Simulation summary

| Formula | Space group | System | Theory | Remark | Result |
|---|---|---|---|---|---|
| GeSi<sub>2</sub>O<sub>6</sub> | C2 | -1.2% [001] uniaxial strain | HSE06@PBE | - | computed E<sub>g</sub> (direct) 6.878 eV |
| Sn3Se2Te | I4/mmm | +2% biaxial strain in the (100) plane | PET-MAD-S 1.6 (machine-learned potential) | - | energy difference ΔE with respect to the unstrained lattice 5.658 meV per atom; average in-plane normal stress (+ tensile, − compressive) 1.531 GPa |
| CuNbP<sub>2</sub> | R-3m | - | PET-MAD-S 1.6 (machine-learned potential) | doubtful: it relaxed to a cell whose proportions differ from the given one's by over 8% | ΔH<sub>f</sub> -0.3 eV/atom |
| ordered Ga<sub>0.75</sub>In<sub>0.25</sub>Bi | Cm | - | MACE-MPA-0 (machine-learned potential) | - | isotropic shear modulus μ (Hill approximation) 14.28 GPa; VRH Young's modulus 38.08 GPa |
| WSSe | P-6m2 | P-6m2-type order, 35% pairs of dissimilar atoms | PET-OMAD-S+D3(BJ) (machine-learned potential) | - | ΔH<sub>f</sub> -0.8 eV/atom |
| ordered Sn<sub>0.125</sub>Si<sub>0.875</sub> | P-43m | - | GGA-PBE | without LO-TO splitting | ω<sub>max</sub>(Γ) 472 1/cm |
| Co2PtPdSi2 | P-4m2 | - | GGA-PBE | - | density of states within about 0.2 eV of the Fermi energy 0.511 states/eV per atom |
| Re2SSe3 | - | 2D sheet | GGA-PBE | doubtful | work function φ 4.1 eV |